DFT results

Formula & Space group & Case & Method & Remark & Result & experiment \\
\hline
Hg₂Cd₃S₂Te₃ & No. 160 & - & PBEsol & - & heat of formation -0.3 eV per atom & - \\
In5P4Sb & R3m & - & PET-OMat-S (machine-learned potential) & - & K0 51 GPa & - \\
zircon-type ScPO₄ & No. 141 & - & PBEsol & - & calculated direct gap Eg,dir 4.969 eV & - \\
Cd₃Zn₂STe₄ & No. 8 & - & PET-MAD-S 1.6 (machine-learned potential) & - & lowest Γ-point phonon frequency excluding acoustic modes (imaginary reported as negative) 31.00 cm⁻¹ & - \\
InAlN2 & P3m1 & +1.5% uniaxial strain along [0001], other dimensions held & DSH & - & calculated electronic band gap 1.7 eV & Al0.5In0.5N (alloy, wurtzite, P63mc): optical gap = 2.56 eV (film, sputtered on sapphire, degenerate n-type 10^20-10^21 cm-3, Burstein-Moss shifted) \\
MgCd₂Zn₃Te₆ (magnesium cadmium zinc telluride) & No. 156 & - & LDA & - & directional harmonic mean hole mass ⟨1/mh*⟩⁻¹ 0.244 m_e & - \\
Zn₂Cd₃SeS₄ & No. 8 & - & PBEsol & - & directional harmonic mean hole mass ⟨1/mh*⟩⁻¹ 0.284 m_e; Hill shear modulus 22.19 GPa; modulus of elasticity (Hill average) 59.77 GPa; isotropic Poisson ratio (VRH) 0.346; longitudinal sound speed in the polycrystalline material 4.402 km s⁻¹ & - \\
AlInGa2S4Se2 & P1 & - & DD-RSH-CAM & - & calculated electronic band gap 2.1 eV & - \\
Sn₃TeSe₅ & No. 146 & - & HSE06+D3(BJ) & - & calculated direct gap Eg,dir 1.160 eV & - \\
W2Mo2S7Se & P3m1 & - & LDA & doubtful & average electron effective mass 0.65 m_e & - \\
MgGaNO & Pca21 & - & HSE06 & - & calculated direct gap Eg,dir 3.461 eV & - \\
Rb2KTeH & P4/mmm & - & HSE12s & - & calculated electronic band gap 3.2 eV & - \\
Au₂CuPSe₄ & No. 82 & - & HSE06 & - & volume per atom 23 Å³/atom & - \\
BaV₂PdO₈ (barium vanadium palladium oxide) & No. 147 & biaxially strained by -2% in the (112̄0) plane & PBEsol & - & E_strain 3.471 meV/atom; direction-averaged in-plane stress σip (positive for tension) -2.027 GPa & - \\
intermetallic AgZr₆Sn & No. 187 & - & PBEsol & doubtful & resistivity ρ at 300 K 148 μΩ·cm & - \\
CaMgSi₂P₄ & No. 82 & - & PBEsol & doubtful: the cell and its end members may not have kept one structure & energy of mixing ΔE_mix (reference states: MgSiP₂ and CaSiP₂, both in space group I4̄2d) 41.24 meV/atom & - \\
intermetallic TiNb₂Ru & No. 216 & under an applied pressure of 9 GPa & HSE06 & - & lowest Γ-point phonon frequency excluding acoustic modes (imaginary reported as negative) 192.3 cm⁻¹ & - \\
Ag2AlGaS4 & I-4 & - & WC & - & average electron effective mass 0.18 m_e & - \\
Rb2MgC2O6 & R-3m & - & HSE06 & - & calculated electronic band gap 6.2 eV & - \\
intermetallic WNi₂ & No. 191 & - & MACE-MPA-0 (machine-learned potential) & - & heat of formation 0.0 eV per atom & - \\
ZnCd₅Se₂Te₄ & No. 156 & - & AM05 & doubtful: it includes the strain energy of another functional's geometry & heat of formation -0.4 eV per atom & - \\
intermetallic TiMo₂Al & No. 40 & - & WC & - & density of states N(E) averaged over approximately EF ± 0.2 eV 1.092 states/eV per atom & - \\
GdGa3O6 & R3 & +2.4% uniaxial strain along [0001], other dimensions held & HSE06 & - & calculated electronic band gap 4.3 eV & - \\
ScRuSi & P-62m & - & LDA & - & density of states N(E) averaged over approximately EF ± 0.2 eV 0.297 states/eV per atom & - \\
Cs₂NaTaTe₃Se & No. 8 & - & r2SCAN & - & density ρ 4.705 g/cc; mean nearest-neighbour distance 2.856 Å; lattice constant a 7.772 Å; cell parameter along the b axis 13.04 Å; unit-cell parameter c 7.534 Å; conventional-cell β 120.6 ° & - \\
Ge3Si11 & R3m & - & PET-OMAD-S (machine-learned potential) & - & lowest Γ-point phonon frequency excluding acoustic modes (imaginary reported as negative) 48.06 cm⁻¹; average lattice thermal conductivity at 300 K 47.71 W m⁻¹ K⁻¹; κph(300 K) perpendicular to the c axis 53.37 W m⁻¹ K⁻¹; c-axis lattice thermal conductivity at 300 K 36.40 W m⁻¹ K⁻¹; average lattice thermal conductivity of the isotopically pure crystal at 300 K 52.57 W m⁻¹ K⁻¹ & - \\
LaY₂NC₂ & No. 164 & - & HSE06 & - & density of states N(E) averaged over approximately EF ± 0.2 eV 0.803 states/eV per atom & - \\
SiSn & No. 51 & - & PBEsol & - & Debye temperature from elastic constants 297.1 K & - \\
Ti₂VSi₃ (titanium vanadium silicide) & No. 38 & - & HSE06 & - & volume per atom 14 Å³/atom & - \\
CsRbAu₂Te₂Se₄ & No. 5 & under uniaxial strain of +0.5% in the [100] direction & r2SCAN & - & volume per atom 34 Å³/atom & - \\
CsLaSe₂ (cesium lanthanum selenide) & No. 164 & - & LDA & - & directional harmonic mean hole mass ⟨1/mh*⟩⁻¹ 0.605 m_e & - \\
NaSc₂BiO₆ (sodium scandium bismuth oxide) & No. 146 & under an applied pressure of 8 GPa & optPBE-vdW & - & lowest Γ-point phonon frequency excluding acoustic modes (imaginary reported as negative) 156.1 cm⁻¹ & - \\